Simulation summary

Pd₈BaP in Fm3̄m by DFT-PBEsol => lowest optical vibration at Γ -56 cm⁻¹, highest vibration at Γ, without the longitudinal shift 347 cm⁻¹
BiSbTeSe₂ in P2₁/m by r2SCAN+rVV10 => lowest optical vibration at Γ 39 cm⁻¹, highest vibration at Γ, with the longitudinal shift 192 cm⁻¹, mean frequency of the polar vibrations 67 cm⁻¹
Bi₂Cs₂GeTe₅ in R3m by r2SCAN+rVV10 => lowest optical vibration at Γ 20 cm⁻¹, highest vibration at Γ, with the longitudinal shift 156 cm⁻¹, mean frequency of the polar vibrations 34 cm⁻¹
CdGaSbS4 in I-4 by r2SCAN+rVV10 => lowest optical vibration at Γ 11 cm⁻¹, highest vibration at Γ, with the longitudinal shift 359 cm⁻¹
ZnSb2O3Cl2 in Pnma by r2SCAN+D4 => lowest optical vibration at Γ -3 cm⁻¹, highest vibration at Γ, with the longitudinal shift 809 cm⁻¹
KHgScS3 in P21/m by r2SCAN+rVV10 => lowest optical vibration at Γ 40 cm⁻¹, highest vibration at Γ, with the longitudinal shift 410 cm⁻¹
K₃BAs₂ in C2/c by r2SCAN+rVV10 => lowest optical vibration at Γ 56 cm⁻¹, highest vibration at Γ, with the longitudinal shift 1029 cm⁻¹
LaSb2 in Cmcm by DFT-r2SCAN => lowest optical vibration at Γ -98 cm⁻¹, highest vibration at Γ, without the longitudinal shift 146 cm⁻¹
AlLi₂TeI₃ in Cm by r2SCAN+rVV10 => lowest optical vibration at Γ 30 cm⁻¹, highest vibration at Γ, with the longitudinal shift 393 cm⁻¹, mean frequency of the polar vibrations 83 cm⁻¹
NbAgK₂S₄ in Fddd by r2SCAN+rVV10 => lowest optical vibration at Γ -22 cm⁻¹, highest vibration at Γ, with the longitudinal shift 449 cm⁻¹
potassium selenocyanate (KSeCN) in Pbcm by r2SCAN+rVV10 => lowest optical vibration at Γ 48 cm⁻¹, highest vibration at Γ, with the longitudinal shift 2082 cm⁻¹
Y2C2I in C2/m by r2SCAN+rVV10 => lowest optical vibration at Γ 35 cm⁻¹, highest vibration at Γ, without the longitudinal shift 1347 cm⁻¹
KHg(CN)2I in Cmcm by r2SCAN+rVV10 => lowest optical vibration at Γ 33 cm⁻¹, highest vibration at Γ, with the longitudinal shift 2240 cm⁻¹
sodium magnesium phosphate (NaMgPO₄) in P2₁ by r2SCAN+rVV10 => lowest optical vibration at Γ 36 cm⁻¹, highest vibration at Γ, with the longitudinal shift 1159 cm⁻¹
magnesium phosphide (Mg₃P₂) in P3̄m1 by r2SCAN+rVV10 => lowest optical vibration at Γ 155 cm⁻¹, highest vibration at Γ, with the longitudinal shift 424 cm⁻¹
Rb2PbF4 in I4/mmm by r2SCAN+rVV10 => lowest optical vibration at Γ -83 cm⁻¹, highest vibration at Γ, with the longitudinal shift 368 cm⁻¹
TlLiTe in Pnma by r2SCAN+rVV10 => lowest optical vibration at Γ 28 cm⁻¹, highest vibration at Γ, with the longitudinal shift 304 cm⁻¹
Ga₂ZnSiP₄ in I4̄2m by r2SCAN+rVV10 => lowest optical vibration at Γ 108 cm⁻¹, highest vibration at Γ, with the longitudinal shift 495 cm⁻¹
ordered Cd₀.₅Zn₀.₅Sb₂ in F222 by r2SCAN+rVV10 => lowest optical vibration at Γ 36 cm⁻¹, highest vibration at Γ, with the longitudinal shift 179 cm⁻¹
thorium nitride bromide (ThNBr) in P4/nmm by r2SCAN+D4 => lowest optical vibration at Γ 76 cm⁻¹, highest vibration at Γ, with the longitudinal shift 631 cm⁻¹, least principal static permittivity 10.76
Pb2SnF6 in Aem2 by r2SCAN+rVV10 => lowest optical vibration at Γ 26 cm⁻¹, highest vibration at Γ, with the longitudinal shift 420 cm⁻¹, least principal static permittivity 15.66
zirconium triselenide (ZrSe₃) in P2₁/m by r2SCAN+rVV10 => lowest optical vibration at Γ 48 cm⁻¹, highest vibration at Γ, with the longitudinal shift 306 cm⁻¹
KAs4O6Cl in P6/mmm by r2SCAN+rVV10 => lowest optical vibration at Γ 24 cm⁻¹, highest vibration at Γ, with the longitudinal shift 820 cm⁻¹, least principal static permittivity 9.99
ZrNBr in R-3m by r2SCAN+D4 => lowest optical vibration at Γ 85 cm⁻¹, highest vibration at Γ, with the longitudinal shift 666 cm⁻¹, least principal static permittivity 5.65
Ge₂P₂S₆ in P2₁/c by r2SCAN+D4 => lowest optical vibration at Γ 55 cm⁻¹, highest vibration at Γ, with the longitudinal shift 616 cm⁻¹, least principal static permittivity 7.45
MgSb2O6 in P42/mnm by r2SCAN+rVV10 => lowest optical vibration at Γ 114 cm⁻¹, highest vibration at Γ, with the longitudinal shift 807 cm⁻¹
SiAsBr in P2₁/m by r2SCAN+rVV10 => lowest optical vibration at Γ 34 cm⁻¹, highest vibration at Γ, with the longitudinal shift 543 cm⁻¹
TaTlBr₆ in C2/c by r2SCAN+rVV10 => lowest optical vibration at Γ 10 cm⁻¹, highest vibration at Γ, with the longitudinal shift 242 cm⁻¹
Ga₂Ba₅Se₈ in Cmce by r2SCAN+rVV10 => lowest optical vibration at Γ 31 cm⁻¹, highest vibration at Γ, with the longitudinal shift 297 cm⁻¹
WHfBa₂O₇ in Ama2 by r2SCAN+rVV10 => lowest optical vibration at Γ 50 cm⁻¹, highest vibration at Γ, with the longitudinal shift 880 cm⁻¹, mean frequency of the polar vibrations 111 cm⁻¹
Lu₂CN₂Cl₄ in C2/m by r2SCAN+D4 => lowest optical vibration at Γ 36 cm⁻¹, highest vibration at Γ, with the longitudinal shift 2187 cm⁻¹
Pd₃Sb in Cmcm by DFT-r2SCAN => lowest optical vibration at Γ 47 cm⁻¹, highest vibration at Γ, without the longitudinal shift 211 cm⁻¹